First-principles data

compound, symmetry, case, theory, remark, result
α-quartz silica, -, "substitutional Cd on the Si site, net spin 4 μB at charge +2 and 3 μB at charge +1, in a metastable form at charge +1", DD-r2SCAN, the same atoms are lower as another defect; the spin is unsure; such values missed their lab check, "lattice relaxation energy in charge state +2, starting from the relaxed structure of charge state +1 1.38 eV; Huang–Rhys factor in charge state +2, starting from the geometry of charge state +1 55; energy of the effective phonon mode at charge +2, 1D configuration coordinate for the +2/+1 transition 20 meV; lattice relaxation energy in charge state +1, starting from the relaxed structure of charge state +2 1.51 eV; Huang–Rhys factor in charge state +1, starting from the geometry of charge state +2 51; energy of the effective phonon mode at charge +1, 1D configuration coordinate for the +2/+1 transition 24 meV"
β-silicon nitride, P6_3/m, "substitutional Re on the Si site, net spin 2 μB at charge -5 and 1 μB at charge -6", DD-r2SCAN, an unsure charge correction; such values missed their lab check, "lattice relaxation energy in charge state -5, starting from the relaxed structure of charge state -6 0.76 eV; Huang–Rhys factor in charge state -5, starting from the geometry of charge state -6 13; energy of the effective phonon mode at charge -5, 1D configuration coordinate for the -5/-6 transition 47 meV; lattice relaxation energy in charge state -6, starting from the relaxed structure of charge state -5 0.83 eV; Huang–Rhys factor in charge state -6, starting from the geometry of charge state -5 14; energy of the effective phonon mode at charge -6, 1D configuration coordinate for the -5/-6 transition 48 meV"